{"compound": "WAs2", "space_group": "C2/m", "system": "+3% uniaxial strain along [010]", "method": "OFR2", "theoretical band gap Eg [eV]": 0.00}
{"compound": "TlYTe₂", "space_group": "R3̄m", "method": "r²SCAN", "crystallographic density Dx [g/cm³]": 6.513, "mean nearest-neighbor separation [Å]": 3.195, "lattice parameter a [Å]": 4.450, "cell parameter along the c axis [Å]": 24.46, "mean distance between the tellurium site and the 3 closest atoms [Å]": 3.103, "experimental value": "density = 6.49 g/cm³ (α-NaFeO2 type, X-ray density), a = 4.47, c = 24.32 Å (α-NaFeO2 type)"}
{"compound": "Ga₂CaSiN₄", "space_group": "I4̄2m", "method": "PET-MAD-S 1.6 (machine-learned potential)", "incompressibility [GPa]": 160}
{"compound": "GaZn₃Ba", "space_group": "I4mm", "method": "WC", "remark": "doubtful: it includes the strain energy of another functional's geometry", "formation energy per atom [eV/atom]": -0.24}
{"compound": "IrLi₃O₄", "space_group": "Cmmm", "method": "LDA", "remark": "not the ground state; doubtful", "atomic volume [A^3/atom]": 8.6}
{"compound": "In₂ScYN₄", "space_group": "P4/mmm", "system": "+3.6% biaxial strain in the (001) plane", "method": "r²SCAN", "out-of-plane strain ε⊥ for the (001) orientation [%]": -2.498}
{"compound": "Cu₄SrBa₃Sb₄", "space_group": "C2/m", "method": "SevenNet-l3i5 (machine-learned potential)", "formation energy per atom [eV/atom]": -0.71}
{"compound": "Al2Si2O7", "space_group": "C2/m", "method": "HSE06", "theoretical band gap Eg [eV]": 7.30}
{"compound": "W₂PbBaO₈", "space_group": "I4̄m2", "method": "N12", "me* [mₑ]": 1.35}
{"compound": "Sr3Sc2O5S", "space_group": "P4/mmm", "method": "r²SCAN", "atomic volume [A^3/atom]": 16.2}
{"compound": "Mn₂BaAs₂O", "space_group": "P4/mmm", "method": "AM05", "electronic DOS in a window of about ±0.4 eV centered on the Fermi energy [states/eV per atom]": 0.579, "spin polarization near EF [%]": -28.73, "largest single-site spin moment (m_max) [μ_B]": 3.042}
{"compound": "Ga₂In₂P₃Sb", "space_group": "R3m", "method": "PBEsol", "lowest optical-branch frequency at the BZ center (negative for an imaginary mode) [cm^-1]": 40.68}
{"compound": "Sc2S", "space_group": "P4/nmm", "system": "+0.75% biaxial strain in the (100) plane", "method": "PET-OMat-S (machine-learned potential)", "lowest optical-branch frequency at the BZ center (negative for an imaginary mode) [cm^-1]": 89.15}
{"compound": "AlZr3", "space_group": "Pmm2", "method": "r2SCAN+SOC", "theoretical band gap Eg [eV]": 0.00, "experimental value": "AlZr3 (Pm-3m): band gap = 0 eV (a metal, no gap)"}
{"compound": "Li2TlSbO4", "space_group": "I-42m", "system": "on the lattice of Li2TlAsO4", "method": "GAM", "lowest optical-branch frequency at the BZ center (negative for an imaginary mode) [cm^-1]": 83.08, "average high-frequency dielectric constant": 4.379, "static refractive index n(0) averaged over directions": 2.093, "optical anisotropy Δn (ne − no)": -0.038}
{"compound": "MoW₂TaP₄", "space_group": "P3m1", "method": "r²SCAN", "formation energy per atom [eV/atom]": -0.63}
{"compound": "Al₃RuMn₂", "space_group": "P4/mmm", "method": "HSE06", "remark": "doubtful; without LO-TO splitting", "top zone-centre optical mode [cm^-1]": 400}
{"compound": "HgCu₂SiS₄", "space_group": "I4̄2m", "method": "HSE06", "theoretical band gap Eg [eV]": 1.56}
{"compound": "Ag₃Pt", "space_group": "P6₃/mmc", "method": "r²SCAN", "crystallographic density Dx [g/cm³]": 12.91, "mean nearest-neighbor separation [Å]": 2.842, "lattice parameter a [Å]": 5.719, "cell parameter along the c axis [Å]": 4.710, "mean distance between the platinum site and the 12 closest atoms [Å]": 2.864}
{"compound": "InY₂SbTe₆", "space_group": "Cm", "method": "r2SCAN+D3(BJ)", "me* [mₑ]": 0.36}
{"compound": "InCe₃N", "space_group": "Pm3̄m", "method": "HSE06", "remark": "doubtful", "atomic volume [A^3/atom]": 25.9}
{"compound": "CuPd₆Pt", "space_group": "Fm3̄m", "method": "PBEsol", "incompressibility [GPa]": 212}
{"compound": "SrBaAsBr", "space_group": "R3m", "method": "r2SCAN+D3(BJ)-ATM", "average high-frequency dielectric constant": 5.290, "static refractive index n(0) averaged over directions": 2.300}
{"compound": "Al₃GaSbAs₃", "space_group": "R3m", "method": "SevenNet-l3i5 (machine-learned potential)", "formation energy per atom [eV/atom]": -0.38}